Simulation summary

| Crystal | Case | Method | Remark | Result |
|---|---|---|---|---|
| free-standing La2O3 (0001) thin film of 6 cation layers (hexagonal, P-3m1) | indexed on a 3.9 × 3.9 × 6.1 Å cell, 2×2 cell, bare, doped with 2 N for O and 1 O vacancy per 53 Å² cell, dopants in the middle layers | r2SCAN+rVV10 | not checked against measurements | solution energy (taking up NH3 and giving off H2O) 3.968 eV per N; magnitude of the change on doping in the vacuum-level step 0.45 eV |
| slab model of the orthorhombic Pca21 HfO2 (111) surface (free-standing, 6 cation layers) | polar axis c, with 1 × (OH⁻ added on the positive face and H⁺ added on the negative face), doped with 2 N for O and 1 O vacancy per 45 Å² cell, dopants in the outermost cation layer at the polarization's positive face | r2SCAN on r2SCAN+rVV10 geometries | not checked against measurements; includes a lasting rearrangement of the host | solution energy (taking up NH3 and giving off H2O) 2.099 eV per N |
| slab model of the orthorhombic Pca21 ZrO2 (001) surface (free-standing, 6 cation layers) | polar axis c, 1×2 cell, with 2 × (OH⁻ added on the positive face and H⁺ added on the negative face), doped with 1 N for O and 1 F for O per 53 Å² cell, dopants in the outermost cation layer at the polarization's positive face | one-shot HSE06 on r2SCAN+rVV10 orbitals and geometries | not checked against measurements; includes a lasting rearrangement of the host | solution energy (taking up HF and NH3 and giving off H2O) 0.106 eV per N |